r²SCAN gives the (11-20) surface of Pr3WO6(BO3) [P63] (ending in Pr over Pr and 2 O) a surface energy of 1.1 J m-2. r²SCAN gives a random solid solution of ScNb0.9Ta0.1O4 [P2/c, monoclinic] a formation energy of -3.4 eV/atom. r²SCAN predicts that monoclinic Ba2Pd2Ga3(0 0 1) surface [C2/m, monoclinic] (terminated by half a plane of Ga, with Pd beneath) has a displacement of surface gallium atoms away from the middle of the slab of -0.35 Å. r²SCAN predicts that the (0001) surface of Y10NiAl3 [P63/mmc] (ending in Y over 3 Y) has an E_vac − E_F of 3.0 eV. r2SCAN+U+rVV10 gives monoclinic MnC2O4·2H2O(1 0 0) surface [C2/c, monoclinic] (H-terminated, with O beneath, from the bulk band edges) an electron affinity of 2.5 eV. r²SCAN predicts that trigonal GaGeO3(10-11) surface [P-31m, trigonal] (O-terminated, with Ga beneath, from the bulk band edges) has a valence band maximum below the vacuum level of 6.8 eV. HSE06 gives tetragonal MgV2O4(1 1 0) surface [I41/a, tetragonal] (terminated by half a plane of Mg, with V2O4, pattern: 1 of 2 that end so beneath, from the bulk band edges) an electron affinity of 2.2 eV. r²SCAN gives a single Cr ↔ Rh site swap in cubic CrRh3 [Pm-3m, cubic] (charge: 0) a ΔE for site exchange of a nearby atom pair of 0.75 eV.